First-principles data

Task: estimate the MACE-MPA-0 (machine-learned potential) result for In3AgSb2Se2 (space group P-4m2, No. 115) (remark: without LO-TO splitting).
Answer: top optical phonon 178 cm⁻¹

Q: What does r2SCAN meta-GGA give for Ga2CdZnCu2S6 (space group P1, No. 1) (+2.4% (001) biaxial strain, out-of-plane dimension fixed)?
A: The hole mass (harmonic mean over directions) is 0.473 m_e, the energy relative to the unstrained cell is 12.59 meV/atom and the mean in-plane stress, positive in tension is 4.008 GPa.

Q: What does DFT (PBEsol) give for Sr2RuCoO6 (space group C2/m)?
A: The lattice constant a is 9.384 Å, the lattice constant b is 5.383 Å, the lattice constant c is 5.481 Å, the density is 6.370 g/cm³, the mean distance to the nearest neighbour is 2.023 Å and the β of the conventional cell is 125.7 °.

Q: What does QSGW give for LiCs2NF6 (space group Fm-3m, No. 225)?
A: The theoretical band gap is 6.19 eV.

Q: What does HSE06 hybrid DFT give for InPd6Gd2 (space group P-3m1, No. 164) (-0.75% uniaxial strain parallel to [0001])?
A: The volume is 19.1 Å³ per atom.

Task: estimate the DFT (PBEsol) result for Ni2AuSn4 (space group R-3m).
Answer: volume 19.4 Å³ per atom

Q: What does PET-OMat-S (machine-learned potential) give for La4PTe3 (space group R-3m, No. 166)?
A: The energy of formation is -1.63 eV per atom.

Task: estimate the optB88-vdW result for CH4N2Te (space group P21212, No. 18).
Answer: mean electron mass 1.22 electron masses